{"compound": "adsorbed MoCl₃ on Mo(110)", "method": "detailed balance with unit sticking on r2SCAN+rVV10//rev-vdW-DF2", "remark": "the same calculation in rev-vdW-DF2 missed its lab check on binding energies; some starts fell apart, so it may be short-lived", "log10 of the rate constant for desorption in s⁻¹ at 200 °C": -32.8, "log10 of the rate constant for desorption in s⁻¹ at 300 °C": -23.9, "log10 of the rate constant for desorption in s⁻¹ at 400 °C": -17.7}